Simulation summary

1. Sc6SnGeTe4 (space group C2/m): DFT (r2SCAN) density of states within about 0.4 eV of the Fermi level 0.463 states/eV per atom
2. monoclinic AuZn5 (space group No. 11): MS1 density of states within about 0.4 eV of the Fermi level 0.254 states/eV per atom